Simulation summary

Task: estimate the DFT-r2SCAN result for orthorhombic Pbcn HfO₂ (lattice-matched to the polar phase's (101) plane under +1% biaxial strain, in its own preferred orientation by energy) (remark: not checked against measurements).
Answer: ΔE vs. polar Pca21 film 42.7 meV per formula unit

Q: What does r²SCAN+rVV10 give for Gd-doped tetragonal (P42/nmc) Hf₀.₅Zr₀.₅O₂ with Gd on 6.25% of cation sites and compensating vacancies on 1.56% of O sites (epitaxially strained to the (001) plane of the polar phase at +1% biaxial strain, in its own lowest-energy orientation, single Hf₁₅Zr₁₅Gd₂O₆₃ SQS) (remark: this method missed its lab check; the tetragonal cell is distorted, and is tetragonal only on average)?
A: The ΔE vs. polar Pca21 film is 28.6 meV per formula unit.

Task: estimate the r²SCAN+rVV10 result for polar orthorhombic Hf₀.₅Zr₀.₅O₂ (space group 29) with cation-site Y at 6.25% and compensating O vacancies on 1.56% of the O sublattice (epitaxially strained to the (111) plane of the polar phase at -3% biaxial strain, in its own lowest-energy orientation, single Hf₁₅Zr₁₅Y₂O₆₃ SQS) (remark: not checked against measurements).
Answer: ΔE vs. polar Pca21 film -1.1 meV per formula unit

Q: What does DFT-PBEsol give for lanthanum-doped Hf₀.₅Zr₀.₅O₂, antipolar orthorhombic phase (Pbca), 6.25% of cation sites doped, 1.56% of oxygen sites vacant as compensation (epitaxially strained to the (111) plane of the polar phase at 0% biaxial strain, in its own lowest-energy orientation, single Hf₁₅Zr₁₅La₂O₆₃ SQS) (remark: not checked against measurements)?
A: The ΔE vs. polar Pca21 film is -7.5 meV per formula unit.

Q: What does RPA@r²SCAN on r²SCAN+rVV10 geometries give for polar orthorhombic ZrO₂ (space group Pca2₁) (lattice-matched to the polar phase's (001) plane under +2% biaxial strain, in its own preferred orientation by energy) (remark: not checked against measurements)?
A: The ΔE vs. polar Pca21 film is -14.8 meV per formula unit.

Q: What does DFT-r2SCAN give for cerium-doped ZrO₂, monoclinic P21/c polymorph, 6.25% cation-site doping (epitaxially strained to the (001) plane of the polar phase at -3% biaxial strain, in its own lowest-energy orientation, single Zr₃₀Ce₂O₆₄ SQS) (remark: not checked against measurements; the monoclinic phase is strongly distorted)?
A: The ΔE vs. polar Pca21 film is -28.6 meV per formula unit.

Task: estimate the DFT-PBEsol result for Mg:HfO₂ in the non-polar Pbcn phase, with Mg on 3.12% of cation sites and compensating V_O on 1.56% of O sites (epitaxially strained to the (001) plane of the polar phase at -3% biaxial strain, in its own lowest-energy orientation, single Hf₃₁MgO₆₃ SQS) (remark: not checked against measurements).
Answer: ΔE vs. polar Pca21 film 13.6 meV per formula unit